{"formula": "IrLa6Pt3", "sg": "P2_1/c", "xc": "r²SCAN", "states at the Fermi level [per eV per atom]": 0.82}
{"formula": "Fe2Ge4InY4", "sg": "C2/m", "xc": "r²SCAN", "states at the Fermi level [per eV per atom]": 0.38}
{"formula": "CoGa5", "sg": "I4/mcm", "xc": "r²SCAN", "states at the Fermi level [per eV per atom]": 0.28}
{"formula": "AlLaRu", "sg": "Pnma", "xc": "r²SCAN", "states at the Fermi level [per eV per atom]": 0.63}